We ran r2SCAN+rVV10 on silicon dangling bond with two Si neighbors and one O neighbor, near the interface of a HfO2/SiO2 bilayer on Si(001) (0.6 Å into the Si from interface 1, the upper (001) face of Si against SiO2, total charge 0, reaction: Si• + H2O → Si-OH + H) (remark: one path at one site in one model; the released atom ends up bonded, not free; an end point may not be fully relaxed; not checked against measurements) and found that its initial-state energy on the reaction path, measured from the bare neutral dangling bond and isolated H2O is -1.85 eV, its ΔETS vs. DB⁰ + H2O(g) is 0.14 eV and its final-state energy on the reaction path, measured from the unreacted neutral dangling bond and isolated H2O is -0.52 eV.
We ran DD-PBE0 on HSE06 geometries on the oxygen–vacancy pair in diamond (carbon) (charge -2, spin 1, about Cs symmetry, nucleus: O with 2 C at 1.40 Å, part of the defect, 2.39 Å from the atom with the most spin) and found that its ¹⁷O hyperfine coupling (Axx + Ayy + Azz)/3 is -1.46 MHz, its anisotropic part b of the ¹⁷O hyperfine interaction (A∥ = a_iso + 2b) is -0.83 MHz, its nuclear quadrupole coupling constant of ¹⁷O is -13.1 MHz and its site spin magnetisation (Voronoi-cell integration) is 0.022 electrons.